α-cristobalite SiO2(101) surface with 4.9 OCH3/nm², band of the O-C stretch of CH3 bonded to O (mixed with the Si-O stretch of O bonded to C and Si; skeletal bend at Si bonded to four O; 8 modes per cell), 1.6 nm² surface cell; PBEsol (remark: not checked against measurements); absolute IR intensity A per cell (E-field perpendicular to the surface) 170 km/mol
Si(nPr)(OMe)3 adsorbed on Ru(0001), with a quarter layer of O in hcp hollows (2×2), coverage 0.57 per nm², intact; vdW-DF2 (remark: not checked against measurements); electronic adsorption energy ΔE_ads, exothermic negative -1.02 eV